First-principles data

When NbRu₄CuAl₄ (space group Amm2, #38) is calculated with DFT-PBEsol, the lowest q = 0 optical phonon frequency ν_opt (minus sign if imaginary) is 92.39 cm-1. When InNiBi (space group F-43m, #216) is calculated with MACE-MPA-0 (machine-learned potential), the lowest q = 0 optical phonon frequency ν_opt (minus sign if imaginary) is 109.1 cm-1. When CaPtAl4 (space group Cmcm) is calculated with PET-OMAD-S (machine-learned potential), the lowest q = 0 optical phonon frequency ν_opt (minus sign if imaginary) is 85.89 cm-1. When Y₂ScGe₂ (space group P4/mbm, #127) is calculated with DFT-PBEsol, the lowest q = 0 optical phonon frequency ν_opt (minus sign if imaginary) is 98.18 cm-1. We ran PET-OMat-S (machine-learned potential) on MnFe₂Ge (space group F-43m, #216) and found that its lowest q = 0 optical phonon frequency ν_opt (minus sign if imaginary) is 188.6 cm-1. We ran PET-OMAD-S (machine-learned potential) on Pd₈In (space group I4/mmm, #139) and found that its lowest q = 0 optical phonon frequency ν_opt (minus sign if imaginary) is 119.7 cm-1. We ran DFT-PBEsol on Zr₃Rh₂AuAl₃ (space group P-62m, #189) and found that its lowest q = 0 optical phonon frequency ν_opt (minus sign if imaginary) is 102.8 cm-1. When Y₂Sb (space group P4/nmm, #129) is calculated with DFT-PBEsol, the lowest q = 0 optical phonon frequency ν_opt (minus sign if imaginary) is 76.99 cm-1.